Calculated properties

crystal  space group  theory  result
Au$_{2}$F$_{6}$O$_{2}$  C2/m  r2SCAN+rVV10  largest local moment 0.56 μ_B; saturation magnetization 0.00 T; E(lowest non-FM order) − E(FM) -31 meV per magnetic atom
AlBe$_{3}$C$_{3}$Sc  R3m  r2SCAN  total magnetic moment per atom 0.00 μ_B/atom